Calculated properties

Formula	Symmetry	Case	Theory	Result
Zr$_2$Ag$_3$ (100)	P4/nmm	5.2 Å slab	DFT (PBEsol)	surface energy σ 1.76 J/m^2
KHBr$_2$	I4/mcm	Se$_{\mathrm{Br}}$ defect, 1 of 16 replaced	PET-OMat-S (machine-learned potential)	substitution energy 1.94 eV
Cr$_3$MoC$_2$	Fmm2	-	r2SCAN meta-GGA	calculated density 7.892 g/cm^3; ⟨d$_{NN}$⟩ 2.157 Å; unit cell dimension a 4.709 Å; lattice constant b 7.070 Å; c-axis length 6.976 Å; mean Cr–neighbor distance (4 nearest neighbors) 2.170 Å
BaPd$_4$Ge$_4$	I4/m	-	r2SCAN meta-GGA	unit cell dimension a 8.655 Å; c-axis length 4.809 Å; calculated density 7.868 g/cm^3; ⟨d$_{NN}$⟩ 2.603 Å; shortest interatomic distance 2.503 Å